Computed values

When RbMgBiCl6 (P312) (at 1.5 GPa) is calculated with HSE06+BSE, the 50th-percentile optical transition energy is 7.651 eV. We ran SCAN on CaO5Pb2 (P-1) and found that its 50th-percentile optical transition energy is 4.713 eV. When Br4CdNa2 (Cmmm) (-2.25% uniaxial strain parallel to [001]) is calculated with DFT-PBEsol, the 50th-percentile optical transition energy is 7.804 eV, the strain-induced change in total energy is 1.672 meV/atom and the uniaxial stress (tension positive) is -0.746 GPa. When Ge5Mg2O8Zn (P4mm) is calculated with TASK, the 50th-percentile optical transition energy is 6.857 eV. When lead metastannate (PbSnO3) (R-3c) is calculated with rev-vdW-DF2, the 50th-percentile optical transition energy is 5.943 eV and the energy relative to the Fd-3m phase is -102.1 meV/atom. We ran r²SCAN+D3(BJ) on HfI2O (R3m) and found that its 50th-percentile optical transition energy is 5.389 eV. We ran DFT (r2SCAN) on O6P2PtSr (R-3m) (remark: doubtful: two programs disagree under PBEsol) and found that its 50th-percentile optical transition energy is 6.806 eV. We ran TASK on Föppl-structure lithium peroxide (+1.5% uniaxial strain parallel to [1-100]) and found that its 50th-percentile optical transition energy is 12.66 eV. We ran DFT-PBEsol on high-pressure clinoenstatite (magnesium metasilicate) (C2/c) (biaxially strained by +2% in the (100) plane) and found that its 50th-percentile optical transition energy is 11.98 eV, its strain-induced change in total energy is 4.899 meV/atom and its mean biaxial stress (tension positive) is 3.766 GPa. When triclinic double perovskite strontium magnesium molybdate is calculated with MS-PBEl, the 50th-percentile optical transition energy is 7.602 eV. When kesterite-type CZGS (-1% uniaxial strain parallel to [110]) is calculated with DFT (r2SCAN), the 50th-percentile optical transition energy is 5.084 eV, the strain-induced change in total energy is 0.665 meV/atom and the uniaxial stress (tension positive) is -1.039 GPa. When CuCd2InS4 (Cm) is calculated with N12, the 50th-percentile optical transition energy is 4.921 eV. We ran G0W0+BSE on AgBC4P4 (P-43m) and found that its 50th-percentile optical transition energy is 7.582 eV. When cadmium diarsenide (CdAs2) (I4_122) (biaxially strained by -1% in the (110) plane) is calculated with mBEEF, the 50th-percentile optical transition energy is 3.394 eV, the strain-induced change in total energy is 1.984 meV/atom and the mean biaxial stress (tension positive) is -1.027 GPa. We ran TASK on HfS3Se3TiZr (Cm) and found that its 50th-percentile optical transition energy is 3.759 eV. When Ca4F4STe (Cmmm) (+2.4% uniaxial strain parallel to [010]) is calculated with AM05, the 50th-percentile optical transition energy is 5.548 eV. We ran HLE17 on alpha-quartz silicon dioxide (sheared by +3.6% between the [11-20] and [0001] axes) and found that its 50th-percentile optical transition energy is 14.83 eV. When ZnGeP2 (Fdd2) is calculated with AM05, the 50th-percentile optical transition energy is 3.943 eV. When xenon (Xe) (Im-3m) (P = 1.5 GPa) is calculated with G0W0+BSE, the 50th-percentile optical transition energy is 10.82 eV. When BaCdO2 (P4/nmm) (on the lattice of BaZnO2) is calculated with DFT (r2SCAN), the 50th-percentile optical transition energy is 8.461 eV. We ran HSE06+BSE on 2H delafossite silver aluminum oxide (biaxially strained by -1.2% in the (11-20) plane) and found that its 50th-percentile optical transition energy is 5.485 eV. We ran DFT-PBEsol on AlLuSe4Zn (I-4) (P = 4 GPa) and found that its 50th-percentile optical transition energy is 4.551 eV. When CP2OSe2 (P212121) is calculated with rev-vdW-DF2, the 50th-percentile optical transition energy is 2.615 eV, the Voigt–Reuss–Hill shear modulus is 5.03 GPa, the aggregate Young's modulus Y (VRH) is 12.64 GPa and the ν_VRH is 0.256. When silver gallium diselenide (AgGaSe2) (P4_2/m) (at the lattice parameters of AuGaSe2) is calculated with DFT (r2SCAN), the 50th-percentile optical transition energy is 5.809 eV.